First-principles data

strontium magnesium silicide (Sr$_3$Mg$_4$Si$_4$) (Immm)
functional: r²SCAN
reflectance at 450 nm: 59 %
reflectance at 550 nm: 53 %
reflectance at 633 nm: 49 %
reflectance at 650 nm: 49 %

P$_2$PdS$_3$Sc$_6$ (C2/m)
functional: r²SCAN
absorption cross section per unit volume of a small sphere in water from 400 to 700 nm: 20 μm²/μm³
absorption cross section per unit volume of a small sphere in water from 700 to 1350 nm: 11 μm²/μm³

Mg6Ga8Al (R-3)
functional: r²SCAN
ρ × λ (worst axis): 12.9 ×10⁻¹⁶ Ω m²

nickel manganese nitride (NiMn$_2$N$_2$) (I4/mmm)
functional: r²SCAN
minimum Ni–N interatomic distance: 1.87 Å
minimum Mn–N interatomic distance: 2.03 Å